Computed values

Task: estimate the r²SCAN on HSE06 geometries result for a defect pair of oxygen incorporated on the nitrogen sublattice and magnesium incorporated on the silicon sublattice (ON–MgSi) in beta-silicon nitride (charge 0, spin 1/2, on the N site with 3 Si at a mean 1.74 Å, about C1 symmetry, nucleus: N with 2 Si at 1.74 Å and 1 Mg at 2.00 Å, with the most spin) (remark: in a test radical the isotropic part was over 25% off the all-electron value).
Answer: ¹⁴N isotropic hyperfine coupling constant 42.5 MHz and dipolar hyperfine coupling T of ¹⁴N (A∥ = A_iso + 2T) 33.8 MHz